{"formula": "CaMg14Zr", "sg": "P-6m2", "case": "neutral Zr-on-Mg antisite (next to 10 Mg and 2 Zr), 32-atom cell, from the pure elements", "xc": "DFT-LDA", "remark": "doubtful: it includes the strain energy of another functional's geometry", "defect formation energy [eV]": 0.5}
{"formula": "orthorhombic Ti2CoNiSi2", "sg": "Pmc2_1, orthorhombic", "case": "neutral Ni on the Ti site (next to 4 Co, 2 Ni and 5 Si), 24-atom supercell, elemental reference states", "xc": "HSE", "remark": "doubtful: it includes the strain energy of another functional's geometry", "defect formation energy [eV]": 1.9}
{"formula": "Ba3Sc2Sb4", "sg": "C2/m", "case": "neutral Ba vacancy (12-fold site), 36-atom cell, from the pure elements", "xc": "r²SCAN+D3(BJ)", "remark": "doubtful: it includes the strain energy of another functional's geometry", "defect formation energy [eV]": 3.8}
{"formula": "orthorhombic ScGaAlN3", "sg": "Cmc2_1, orthorhombic", "case": "neutral H interstitial, 24-atom supercell, elemental reference states", "xc": "DFT-LDA", "remark": "doubtful: it includes the strain energy of another functional's geometry", "defect formation energy [eV]": 1.3}
{"formula": "tetragonal ScCo4Al8", "sg": "I4/mmm, tetragonal", "case": "neutral Al on the Co site, 26-atom supercell, elemental reference states", "xc": "SevenNet-0 (machine-learned potential)", "defect formation energy [eV]": 1.0}
{"formula": "trigonal GaAlAsSb", "sg": "P3m1, trigonal", "case": "neutral Al on the As site, 36-atom supercell, elemental reference states", "xc": "DFT-LDA", "remark": "doubtful: it includes the strain energy of another functional's geometry", "defect formation energy [eV]": 2.2}
{"formula": "Sr2Au3Ga6", "sg": "P31m", "case": "neutral Ga vacancy (3-fold site), 33-atom cell, from the pure elements", "xc": "r²SCAN", "defect formation energy [eV]": 1.1}
{"formula": "monoclinic In2Ga3PSb4", "sg": "Cm, monoclinic", "case": "neutral In-site vacancy (site 1 of 2), 30-atom supercell, elemental reference states", "xc": "r²SCAN", "remark": "doubtful", "defect formation energy [eV]": 1.9}